With DSH, we obtain for Li10N3Br [P-6m2] (-1% biaxial strain in the (0001) plane) a computed electronic band gap of 3.2 eV.
In the lab, unstrained NbN (δ, cubic, Fm-3m) shows a band gap of 0 eV (a metal, no gap). Calculations on WC-type NbN (-3% uniaxial strain along [11-20]) with r2SCAN meta-GGA yield a computed electronic band gap of 0.0 eV.
With DFT (PBEsol), we obtain for AlTlNP [Pmc21] a computed electronic band gap of 0.0 eV.
With RS-DDH, we obtain for ordered Sn0.5Si0.5O2 [Cmmm] (+2% uniaxial strain along [001], other dimensions held) a computed electronic band gap of 4.5 eV.
Calculations on Al2ZnPtY [I4mm] with r2SCAN+SOC yield a computed electronic band gap of 0.0 eV.
Calculations on Bi3Zn4Ba2P [C222] (-1.5% biaxial strain in the (001) plane) with DFT (PBEsol) yield a computed electronic band gap of 0.0 eV.
With r2SCAN+SOC, we obtain for LuPdCuSn [F-43m] a computed electronic band gap of 0.0 eV.
Calculations on Al2ZnSe3Te [P1] with DD-r2SCANH yield a computed electronic band gap of 3.2 eV.
Calculations on GaInLi2Se4 [I-4] (at 8 GPa) with GLLB-SC yield a computed electronic band gap of 3.8 eV.
Calculations on ScIn2GaN4 [C2/m] (+3% biaxial strain in the (010) plane, other dimensions held) with HSE06 hybrid DFT yield a computed electronic band gap of 1.5 eV.
With CAM-B3LYP, we obtain for ordered PbS0.6Se0.4 [R-3m] (-4.5% uniaxial strain along [0001]) a computed electronic band gap of 2.8 eV.
Calculations on PdRhSc2 [Fm-3m] with HSE06 hybrid DFT yield a computed electronic band gap of 0.0 eV.